Simulation summary

| compound | case | method | remark | thermodynamic threshold energy at 0 K [eV] |
|---|---|---|---|---|
| the gas-phase dissociative ionization e⁻ + SbFCl2 → SbFCl + Cl⁺ + 2 e⁻ | - | r2SCAN-D4//ωB97X-D3(BJ) | not checked against measurements | 16.55 |
| electron-impact dissociative attachment of CoClBr gas forming CoBr and Cl⁻ | - | B2GP-PLYP-D3(BJ)//ωB97X-D3(BJ) | not checked against measurements; spin-contaminated; an electronic state is unsure | 1.09 |
| gas-phase ion-pair dissociation e⁻ + SbCl3(PH3) → SbCl2(PH3)⁺ + Cl⁻ + e⁻ | - | r2SCAN-D4//ωB97X-D3(BJ) | not checked against measurements | 6.61 |
| electron-induced heterolytic cleavage of gas-phase CrI into the Cr cation and the I anion | - | CCSD(T)//ωB97X-D3(BJ) | not checked against measurements | 6.49 |
| gas-phase dissociative ionization e⁻ + GeCl2(NHMe2) → GeCl2 + HNMe2⁺ + 2 e⁻ | - | r2SCAN-D4//ωB97X-D3(BJ) | not checked against measurements | 9.13 |
| gas-phase dissociative ionization e⁻ + ZnCp → Zn + Cp⁺ + 2 e⁻ | - | PBE0-D3(BJ)//ωB97X-D3(BJ) | not checked against measurements | 8.95 |
| gas-phase dissociative electron attachment e⁻ + GeMe2Cl → GeMe2⁻ + Cl | - | B2GP-PLYP-D3(BJ)//ωB97X-D3(BJ) | not checked against measurements | 2.65 |
| the gas-phase ion-pair formation e⁻ + TaCl3(NH2) → TaCl2(NH2)⁺ + Cl⁻ + e⁻ | - | PBE0-D3(BJ)//ωB97X-D3(BJ) | not checked against measurements | 7.85 |
| gas-phase DEA channel CH2CHO + e⁻ → HCO⁻ + CH2 | parent molecule: vinoxy radical | ωB97M-V//ωB97X-D3(BJ) | not checked against measurements | 3.93 |
| the gas-phase dissociative ionization e⁻ + SiH2(AsH3) → SiH2 + AsH3⁺ + 2 e⁻ | - | PBE0-D3(BJ)//ωB97X-D3(BJ) | not checked against measurements | 10.67 |
| the gas-phase ion-pair formation e⁻ + AlMeBr → AlBr⁺ + CH3⁻ + e⁻ | - | B2GP-PLYP-D3(BJ)//ωB97X-D3(BJ) | not checked against measurements | 10.44 |
| the gas-phase dissociative ionization e⁻ + TaCl5(C2H4) → TaCl5⁺ + C2H4 + 2 e⁻ | - | r2SCAN-D4//ωB97X-D3(BJ) | not checked against measurements | 10.34 |
| electron-impact cracking of WHCl5 gas to WCl5⁺ + H + 2e⁻ | - | B2GP-PLYP-D3(BJ)//ωB97X-D3(BJ) | not checked against measurements | 9.73 |
| gas-phase dissociative ionization e⁻ + WO2(NMe2) → WO2⁺ + NMe2 + 2 e⁻ | - | PBE0-D3(BJ)//ωB97X-D3(BJ) | not checked against measurements | 13.02 |
| gas-phase ion-pair formation e⁻ + GeMe(OMe)2 → Ge(OMe)2⁺ (rearranged) + CH3⁻ + e⁻ | - | ωB97M-V//ωB97X-D3(BJ) | not checked against measurements | 9.74 |
| the gas-phase dissociative electron attachment e⁻ + Ti(CF3)Cl3 → TiCl3⁻ + CF3 | - | r2SCAN-D4//ωB97X-D3(BJ) | not checked against measurements | 0.27 |
| electron-induced loss of a singly charged chlorine cation from gas-phase WF4Cl leaving neutral WF4 and 2 free electrons | - | PBE0-D3(BJ)//ωB97X-D3(BJ) | not checked against measurements | 16.36 |
| electron-impact dissociative attachment of HfCl4(AsH3) gas forming HfCl3(AsH3) and Cl⁻ | - | ωB97M-V//ωB97X-D3(BJ) | not checked against measurements | 1.53 |
| gas-phase dissociative electron attachment e⁻ + InMeF → InMe⁻ + F | - | r2SCAN-D4//ωB97X-D3(BJ) | not checked against measurements | 3.57 |
| the gas-phase dissociative electron attachment e⁻ + SiMe(NMe2)2 → Si(NMe2)2 + CH3⁻ | - | r2SCAN-D4//ωB97X-D3(BJ) | not checked against measurements | 1.93 |
| gas-phase reaction e + Pb(OH)2 → OH⁺ + Pb(OH) + 2e | - | ωB97M-V//ωB97X-D3(BJ) | not checked against measurements | 16.34 |
| gas-phase ion-pair dissociation e⁻ + BH2F → BH2⁺ + F⁻ + e⁻ | - | B2GP-PLYP-D3(BJ)//ωB97X-D3(BJ) | not checked against measurements | 12.06 |
| the gas-phase ion-pair formation e⁻ + WCl6 → WCl5⁺ + Cl⁻ + e⁻ | - | r2SCAN-D4//ωB97X-D3(BJ) | not checked against measurements | 7.22 |
| gas-phase dissociative ionization e⁻ + MoCl(NCMe) → MoCl + MeCN⁺ + 2 e⁻ | NCMe: acetonitrile | ωB97M-V//ωB97X-D3(BJ) | not checked against measurements; unsure, as CCSD(T) disagrees; a ground state's spin is unsure | 13.18 |
| gas-phase reaction e + TiCl3(NCO) → NCO⁺ + TiCl3 + 2e | - | B2GP-PLYP-D3(BJ)//ωB97X-D3(BJ) | not checked against measurements | 16.02 |
| electron-induced loss of a singly charged chlorine cation from gas-phase ZrCl3(NC4H8) leaving neutral ZrCl2(NC4H8) and 2 free electrons | ligand: pyrrolidino | ωB97M-V//ωB97X-D3(BJ) | not checked against measurements | 18.00 |
| gas-phase dissociative electron attachment e⁻ + AlH2(NMe3) → AlH2⁻ + NMe3 | - | ωB97M-V//ωB97X-D3(BJ) | not checked against measurements | 0.02 |
| electron-impact cracking of SnH2Br2 gas to SnHBr2⁺ + H + 2e⁻ | - | CCSD(T)//ωB97X-D3(BJ) | not checked against measurements | 10.96 |
| formation of rearranged CH3OCHF⁻ and neutral F by DEA to CHF2OCH3 in the gas phase | parent molecule: difluoromethyl methyl ether | B2GP-PLYP-D3(BJ)//ωB97X-D3(BJ) | not checked against measurements | 2.24 |
| gas-phase dissociative ionization e⁻ + GaMe(NMe2) → GaMe + NMe2⁺ + 2 e⁻ | - | PBE0-D3(BJ)//ωB97X-D3(BJ) | not checked against measurements; a ground state's spin is unsure; the ion is taken intact, though it has a lower isomer | 10.22 |
| gas-phase dissociative electron attachment e⁻ + Zn(OEt)2 → Zn(OEt)⁻ + OEt | - | B2GP-PLYP-D3(BJ)//ωB97X-D3(BJ) | not checked against measurements; a structure keeps a stray imaginary mode | 1.92 |
| the gas-phase dissociative electron attachment e⁻ + TiCp(NH2)2 → TiCp(NH2)⁻ + NH2 | - | r2SCAN-D4//ωB97X-D3(BJ) | not checked against measurements; a ground state's spin is unsure | 3.77 |